Simulation summary

When a neutral Mo-on-Si antisite (next to 1 Mo, 5 Si and 4 W) in W2MoSi6 [Fmmm] (27-atom cell, from the pure elements) is calculated with PET-OMat-S (machine-learned potential), the formation energy is 2.6 eV.